DFT results

We ran HSEsol on a Te substitutional on As (Te_As) in hexagonal V3As2Se3 in P-62m, #189 (1 in 6) (remark: not the ground state) and found that its net spin moment of the cell is 13.52 μB and its largest spin moment on one atom is 1.609 μB.